Calculated properties

transition-state theory on optB88-vdW//r2SCAN+rVV10 (no better than guessing on published processes) run on bare W(110) versus amorphous Si3N4 with 4.3 NH2 and 4.3 NH per nm², initial uptake of MoCl5 after the inhibitor benzotriazole (100 Pa; a full layer wherever it stays), precursor at 10 Pa (remark: r2SCAN+rVV10 missed its lab check on sticking probabilities; first steps on ideal surfaces, not a film's selectivity; one patch of a glass that a learned potential made; the limits are for a further step that takes 1 s or no time; the slab has a lower form; this approach missed its lab check on selectivity; uptake on Si3N4 is rough; uptake on W(110) may be too high) finished: lower bound on log10 of the ratio of uptake rates, W(110) to Si3N4, at 250 °C = 9.8, lower bound on log10 of the ratio of uptake rates, W(110) to Si3N4, at 400 °C = 8.9, lower bound on log10 of the ratio of uptake rates, W(110) to Si3N4, at 550 °C = 8.4, upper bound of log_10(r_W(110)/r_Si3N4), r = uptake rate, at 250 °C = 22.8, upper bound of log_10(r_W(110)/r_Si3N4), r = uptake rate, at 400 °C = 19.0, upper bound of log_10(r_W(110)/r_Si3N4), r = uptake rate, at 550 °C = 16.6